compound & symmetry & system & theory & remark & result \\
\hline
Sr$_2$Bi$_2$NiTe$_2$O$_{12}$ & R$\bar{3}$, no. 148 & - & GGA-PBEsol & - & total magnetic moment per atom 0.11 μB/atom \\
Mg6Pd2Zn & P-3m1 & - & r2SCAN+SOC & - & near-Fermi-level density of states (DOS, window half-width ≈ 0.2 eV) 0.258 states/eV per atom \\
TaPd$_5$Al$_4$ & P4/mmm, no. 123 & (1 1 0) slab, 6.3 Å thin film & r²SCAN & - & near-Fermi-level density of states (DOS, window half-width ≈ 0.2 eV) 0.382 states/eV per atom \\
YFe2GeP & I4mm & - & GGA-PBEsol & - & softest optical mode frequency at q = 0 (negative if unstable) 167.5 cm⁻¹ \\
MnIr7 & I4/mmm & neutral Mn vacancy, 32-atom cell & GGA-PBEsol & - & near-Fermi-level density of states (DOS, window half-width ≈ 0.4 eV) 0.993 states/eV per atom; DOS spin polarization near E$_F$ 7.38 %; net spin magnetic moment per cell 2.08 μB; maximum site-projected spin moment 2.602 μB \\
Cd$_5$ZnS$_5$Te & P3m1, no. 156 & substitutional Hg on the Cd site (site 3 of 5), substituted fraction x = 1/20 & HSE06 & - & calculated width of the largest electronic gap close to E$_F$ 0.547 eV; calculated electronic gap between occupied and empty levels 0.547 eV \\
Ge$_7$S$_3$SeTe$_3$ & P1, no. 1 & neutral Se antisite on the S site (site 2 of 3), 70 atoms per supercell, pure elements as reference & PET-OMAD-S (machine-learned potential) & doubtful & E$_f$ -0.03 eV \\
Sm$_2$CrMoO$_8$ & I$\bar{4}$m2, no. 119 & - & GGA-PBEsol & - & mass density 5.444 g cm⁻³; average nearest-neighbour interatomic distance 1.844 Å; length of lattice vector a 7.372 Å; cell length c 6.472 Å; average distance between Cr and its 4 nearest neighbours 1.696 Å; average distance between Mo and its 4 nearest neighbours 1.770 Å \\
barium zinc oxysulfide (BaZnOS) & Pca2$_1$, no. 29 & neutral S vacancy defect, 32 atoms per supercell, pure elements as reference & r2SCAN+D4 & doubtful: it includes the strain energy of another functional's geometry & E$_f$ 3.93 eV \\
LaCu$_4$AsP$_2$ & P4/nmm, no. 129 & neutral As vacancy defect, 32 atoms per supercell, pure elements as reference & MACE-MPA-0 (machine-learned potential) & doubtful & E$_f$ 1.64 eV \\
Pd$_3$CuAgSb & Pm, no. 6 & - & HSE06 & - & cell volume per atom 15.8 Å³/atom \\
PtPd$_2$Ge$_4$ & R$\bar{3}$m, no. 166 & - & GGA-PBEsol & - & near-Fermi-level density of states (DOS, window half-width ≈ 0.2 eV) 0.346 states/eV per atom \\
TaMn$_4$Al$_3$ & P4/mmm, no. 123 & (1 1 0) slab, 6.3 Å thin film & HISS & - & maximum site-projected spin moment 4.213 μB \\
RbH$_2$OF & Pnma, no. 62 & (0 1 0) slab, 8.3 Å thin film & HISS & - & ionisation energy 8.58 eV \\
TaGe & P2$_1$3, no. 198 & - & r²SCAN & - & cell volume per atom 16.7 Å³/atom \\
CaMn$_2$SnO$_6$ & R3, no. 146 & substitutional Cd on the Mn site (site 2 of 2), substituted fraction x = 1/8 & r²SCAN & doubtful: two programs disagree under PBEsol & ΔE$_{sub}$ 1.65 eV \\